{"formula": "F2La2NiO3", "sg": "Cccm, orthorhombic", "xc": "r²SCAN", "mean Ni spin moment together with the spin it induces in its surroundings [μ_B]": 1.86}
{"formula": "AuSnF6", "sg": "P-1", "xc": "r²SCAN+rVV10", "mean Au spin moment together with the spin it induces in its surroundings [μ_B]": 1}
{"formula": "Ag5F12Mn2", "sg": "C2/m, monoclinic", "xc": "r²SCAN+U", "mean Mn spin moment together with the spin it induces in its surroundings [μ_B]": 4}
{"formula": "CrCs2LiO4", "sg": "Cc, monoclinic", "xc": "r²SCAN+U", "mean Cr spin moment together with the spin it induces in its surroundings [μ_B]": 1}
{"formula": "CaClMnO2", "sg": "C2/m, monoclinic", "xc": "r²SCAN", "mean Mn spin moment together with the spin it induces in its surroundings [μ_B]": 3.93}
{"formula": "Na2MgMn2O6", "sg": "R-3", "xc": "r²SCAN+U", "mean Mn spin moment together with the spin it induces in its surroundings [μ_B]": 3}
{"formula": "CrMoO3", "sg": "R-3", "xc": "r²SCAN", "mean Cr spin moment together with the spin it induces in its surroundings [μ_B]": 2.88, "mean Mo spin moment together with the spin it induces in its surroundings [μ_B]": 2.14}
{"formula": "Br6NaTiTl2", "sg": "P-1, triclinic", "xc": "r²SCAN+U+rVV10", "mean Ti spin moment together with the spin it induces in its surroundings [μ_B]": 1}
{"formula": "O6RuSb2", "sg": "P42/mnm, tetragonal", "xc": "r²SCAN", "mean Ru spin moment together with the spin it induces in its surroundings [μ_B]": 0.20}
{"formula": "Ba5Mn4O21Sm8", "sg": "I4/m, tetragonal", "xc": "r²SCAN+U", "mean Mn spin moment together with the spin it induces in its surroundings [μ_B]": 5}
{"formula": "AgMnO8S2", "sg": "C2/m, monoclinic", "xc": "r²SCAN+U", "mean Mn spin moment together with the spin it induces in its surroundings [μ_B]": 4}
{"formula": "Al5Co2Y3", "sg": "P4/mbm, tetragonal", "xc": "r²SCAN", "remark": "With all its spins parallel, the crystal lies 12 meV per spin above this order in r2SCAN, which is far less than in the model. So its spins don't follow the model, and none of these values can be relied on", "mean Co spin moment together with the spin it induces in its surroundings [μ_B]": 0.51}
{"formula": "Y3MnGaS7", "sg": "P63", "xc": "r²SCAN", "mean Mn spin moment together with the spin it induces in its surroundings [μ_B]": 4.91}
{"formula": "CrRu3", "sg": "Imm2, orthorhombic", "xc": "r²SCAN", "mean Cr spin moment together with the spin it induces in its surroundings [μ_B]": 1.58}
{"formula": "MnRb2Te2", "sg": "Ibam, orthorhombic", "xc": "r²SCAN", "mean Mn spin moment together with the spin it induces in its surroundings [μ_B]": 4.88}
{"formula": "FeGeOSe", "sg": "Pca21", "xc": "r²SCAN+rVV10", "mean Fe spin moment together with the spin it induces in its surroundings [μ_B]": 4}
{"formula": "Ce2NiF10·8H2O", "sg": "P21/c, monoclinic", "xc": "r²SCAN+U+rVV10", "mean Ni spin moment together with the spin it induces in its surroundings [μ_B]": 2}
{"formula": "Li2NbVS4", "sg": "P-6m2", "xc": "r²SCAN", "mean V spin moment together with the spin it induces in its surroundings [μ_B]": 1.11}
{"formula": "Ba3Fe2O5Te", "sg": "P4/mmm", "xc": "r²SCAN", "mean Fe spin moment together with the spin it induces in its surroundings [μ_B]": 4.62}
{"formula": "AlFeLa2", "sg": "Cm, monoclinic", "xc": "r²SCAN", "mean Fe spin moment together with the spin it induces in its surroundings [μ_B]": 1.32}
{"formula": "BaMnGa3", "sg": "Pm-3m", "xc": "r²SCAN", "mean Mn spin moment together with the spin it induces in its surroundings [μ_B]": 1.71}
{"formula": "Ba3CuO9Ta2", "sg": "C2/m, monoclinic", "xc": "r²SCAN+U", "mean Cu spin moment together with the spin it induces in its surroundings [μ_B]": 1}
{"formula": "TlCr(SeO4)2", "sg": "P-3", "xc": "r²SCAN", "mean Cr spin moment together with the spin it induces in its surroundings [μ_B]": 3}
{"formula": "CoCrSi", "sg": "Pnma, orthorhombic", "xc": "r²SCAN", "mean Cr spin moment together with the spin it induces in its surroundings [μ_B]": 2.8, "mean Co spin moment together with the spin it induces in its surroundings [μ_B]": 0.25}